DFT results

Q: What does r2SCAN give for Na2CsAs in Pmmn?
A: The theoretical band gap is 0.6 eV.

Q: What does r2SCAN+rVV10 give for Sn2Cd2Se3Te in Amm2 (on the lattice of Pb2Sn2Se3Te)?
A: The density of states within about 0.2 eV of the Fermi level is 0.125 states/eV per atom.

Q: What does r2SCAN give for Al3PtIr2 in P4/mmm (on the lattice of Co2PtAl3)?
A: The elastic constant C33 is 433.3 GPa, the elastic constant C44 is 183.2 GPa, the Poisson's ratio (Hill average) is 0.328, the longitudinal speed of sound in a polycrystal is 6.266 km/s, the transverse speed of sound in a polycrystal is 3.173 km/s and the elastic Debye temperature is 458.7 K.

Task: estimate the LDA (VWN) result for Fe2CrCSn in P4/mmm (+2% biaxial strain in the (001) plane).
Answer: density of states within about 0.2 eV of the Fermi level 0.963 states/eV per atom, spin polarisation near the Fermi level -11.55 % and largest spin moment on one atom 1.117 μB